{"formula": "PdCuSb₂", "sg": "P-3m1", "xc": "r2SCAN+SOC", "DOS within ~0.2 eV of EF [states/eV per atom]": 0.400}
{"formula": "CoSr2I6", "sg": "C2/m", "xc": "M08-SO", "calculated energy band gap [eV]": 4.71}
{"formula": "NbMoN", "sg": "P4/nmm", "case": "-1% equibiaxial strain in (001)", "xc": "r²SCAN", "minimum optical phonon frequency ω_min at the Γ point (imaginary modes negative) [cm^-1]": 144.5}
{"formula": "HfCoZn", "sg": "Cmcm", "xc": "r2SCAN+rVV10", "DOS within ~0.2 eV of EF [states/eV per atom]": 0.487}
{"formula": "Li₂LaAlO₄", "sg": "I-42m", "xc": "HSE06", "calculated energy band gap [eV]": 6.57}
{"formula": "Sc₂GaP", "sg": "R-3m", "xc": "LDA", "DOS within ~0.2 eV of EF [states/eV per atom]": 0.463, "⟨vF⟩ [10⁵ m/s]": 4.936}
{"formula": "BaAu₂Ni", "sg": "R-3m", "xc": "PBEsol", "formation energy per atom [eV/atom]": -0.33}
{"formula": "MgZn4S3Se2", "sg": "R3m", "xc": "OFR2", "calculated energy band gap [eV]": 1.76}
{"formula": "BePb₃S₂Te₂", "sg": "R3m", "xc": "HSEsol", "calculated energy band gap [eV]": 0.77}
{"formula": "Ti₃HfCN₃", "sg": "P4mm", "xc": "MACE-MPA-0 (machine-learned potential)", "remark": "without LO-TO splitting", "highest phonon wavenumber at q = 0 (without LO–TO splitting) [cm^-1]": 611}
{"formula": "Mg₂VN₃", "sg": "C2/c", "case": "fixed Mg₂TaN₃ cell", "xc": "PBEsol", "calculated direct band gap [eV]": 0.861}
{"formula": "CaCdYZn", "sg": "P4mm", "case": "fixed CaMgYZn cell", "xc": "r²SCAN", "ρ0λ within the basal plane [10⁻¹⁶ Ω m²]": 16.13, "ρλ figure of merit for c-axis transport [10⁻¹⁶ Ω m²]": 19.07}
{"formula": "BaMgGaSn₂", "sg": "I-4m2", "xc": "HSE06", "DOS within ~0.2 eV of EF [states/eV per atom]": 0.381}
{"formula": "TiV₃C₂", "sg": "P3m1", "xc": "r²SCAN", "mean atomic volume [Å³/atom]": 11.3}
{"formula": "Mg₂NiN₂", "sg": "C2/m", "case": "+1.5% equibiaxial strain in (001)", "xc": "r²SCAN", "longest Ni bond length in the first coordination shell [Å]": 1.902, "strain perpendicular to the (001) plane [%]": -0.905}
{"formula": "Ti₂PtAu", "sg": "Cmmm", "xc": "PBEsol", "DOS within ~0.2 eV of EF [states/eV per atom]": 1.059, "⟨vF⟩ [10⁵ m/s]": 3.883, "G_VRH [GPa]": 80.18, "modulus of elasticity (Hill average) [GPa]": 211.2, "Drude plasma energy ħω_p averaged over directions [eV]": 5.697, "direction-averaged ρλ [10⁻¹⁶ Ω m²]": 6.814}